DFT results

[transition-state theory on r2SCAN+rVV10 (no better than guessing on published processes)] bare Mo(110) versus AlN(0001), with NH2 on three in four of the top Al atoms and NH3 on the rest, initial uptake of bis(tert-butylimido)bis(dimethylamido)molybdenum with no inhibitor, precursor at 10 Pa (remark: this method missed its lab check on sticking probabilities; first steps on ideal surfaces, not a film's selectivity; this approach missed its lab check on selectivity; uptake on AlN may be too low; uptake on Mo(110) may be too high): log10[uptake rate on Mo(110) / uptake rate on AlN] at 150 °C = 13.9, log10[uptake rate on Mo(110) / uptake rate on AlN] at 250 °C = 13.1, log10[uptake rate on Mo(110) / uptake rate on AlN] at 350 °C = 12.5